First-principles data

low-density amorphous InGaZnO4 (5.24 g/cm³), Ga atom (neighbours O at 1.81, 1.84 and 1.92 Å; nearest metal In at 2.99 Å; 1.82 Å from the defect) with the most spin in its sphere at an O vacancy (charge +1; the missing O was bonded to 2 Ga and 1 Zn; nearest metals Ga at 1.8 Å, Ga at 1.8 Å, Zn at 2.2 Å, Ga at 3.2 Å and In at 3.4 Å) by HSE06 on r2SCAN geometries (remark: a learned potential made the glass; this form is never the stable one in HSE06) → local s spin magnetization inside the PAW sphere 0.066 electrons, p contribution to the atom's net spin in its projector augmented-wave (PAW) sphere 0.080 electrons, l = 2 spin population in the atom's PAW augmentation sphere 0.016 electrons